PBE predicts that a neutral Si interstitial in Zr6Co4GeSi5 (Cm) (48-atom cell, from the pure elements) (remark: doubtful: it includes the strain energy of another functional's geometry) has an E$_{form}$ of 1.5 eV.

PBEsol gives NbZrC$_2$ (10$\bar{1}$0) (R$\bar{3}$m, no. 166) (5.6 Å thin film) a surface energy γ of 3.7 J m-2.

PBE+D4 predicts that KO$_3$Br (11$\bar{2}$0) (R3m, no. 160) (5.9 Å thin film) has a calculated minimum direct band gap of 4.207 eV.

PBE+D3 predicts that Te substituting for Sb (site 3 of 4) in In3GaSb4 (P3m1) (25% Te) has a mean density of states in a window of roughly ±0.4 eV centred on E$_F$ of 0.219 states/eV per atom.

vdW-DF2 predicts that CuO (1 0 1) (P4$_2$/mmc, no. 131) (7.6 Å thin film) has a calculated bandgap energy of 0.0 eV.

PET-MAD-S 1.6 (machine-learned potential) predicts that PbSn4 (I-4m2) has an atomic volume of 37 Å^3/atom.

PBE predicts that InBAsBi (11$\bar{2}$0) (R3m, no. 160) (4.1 Å thin film) has a mean nearest-neighbour distance of 2.251 angstrom, a slab thickness between the outermost nuclei of 2.751 angstrom and a shortest interatomic distance of 2.003 angstrom.

HSE06@PBE predicts that a neutral Se vacancy (site 3 of 3) in W2SSe3 (P3m1) (24-atom cell) has a calculated widest gap in the density of states around E$_F$ of 1.115 eV and a calculated HOMO-LUMO energy gap ΔE$_{HL}$ of 1.115 eV.

PBE+D3(BJ) gives ordered ZnS$_{0.5}$Se$_{0.5}$ (11$\bar{2}$0) (P3m1, no. 156) (3.9 Å thin film) (remark: doubtful: it includes the strain energy of another functional's geometry) a surface energy γ of 0.5 J m-2.

r2SCAN gives Hf substituting for Ti (HfTi) in Heusler InNi$_2$Ti (12.5% Hf substitution) a mean density of states in a window of roughly ±0.4 eV centred on E$_F$ of 0.737 states/eV per atom.

PBE gives Nb$_2$CN (11$\bar{2}$0) (P3m1, no. 156) (6.5 Å thin film) (remark: doubtful: it includes the strain energy of another functional's geometry) a surface energy γ of 1.5 J m-2.

PBEsol gives MgCd2ZnS2O2 (Amm2) a reciprocal of the direction-averaged inverse hole effective mass of 0.419 m_e and a ΔH$_{mix}$ relative to MgCd$_2$ZnO$_4$ (Amm2) and MgCd$_2$ZnS$_4$ (Amm2) of -3.637 meV atom⁻¹.